Calculated properties

With PET-OMAD-S (machine-learned potential), we obtain for orthorhombic Mo2WSn6 (space group C222) a transverse elastic wave velocity in the polycrystal of 2.563 km/s and a θ_D from the mean sound velocity of 318.3 K. Calculations on the (10-10) surface of wurtzite ZnS (space group P63mc) (9.8 Å film) with PBE+D3(BJ) yield an EA of 3.59 eV. In experiments on ZnS (phase not stated), the electron affinity is 3.9 eV (300 K).